formula & case & method & conduction-band effective mass [mₑ] & measured \\
\hline
cinnabar-type HgSe & under +2.4% shear between [11-20] and [1-100] & TASK & 0.45 & unstrained HgSe (F-43m): electron mass = 0.03 m_e (density-of-states) \\